Computed values

Formula & Symmetry & System & Theory & Atomic volume [Å³ per atom] \\
\hline
Mo2TiSi3 & Amm2, No. 38 & +1.5% uniaxial strain along [010] & MS-PBEl & 14.4 \\
La6MnZnN2 & I4/mmm, No. 139 & +2.4% biaxial strain in the (110) plane & DFT (PBEsol) & 23.8 \\